Within DFT-PBE, CoFe [R-3m] (started as R-3m) is found to have a formation enthalpy of 0.1 eV atom⁻¹.